{"compound": "hexagonal ZrNbCGe", "space_group": "P-6m2", "method": "DFT-r2SCAN", "resistivity from phonons at 300 K (in the basal plane) [μΩ cm]": 47.26, "resistivity from phonons at 300 K (along c) [μΩ cm]": 90.92, "electron-phonon coupling constant λ": 1.348, "electrons' mean free path at 300 K [nm]": 2.981}
{"compound": "tetragonal HgCd4SeTe4", "space_group": "I-4", "system": "uniaxial [110] strain of +2.4%", "method": "mBJ", "calculated band gap [eV]": 1.29}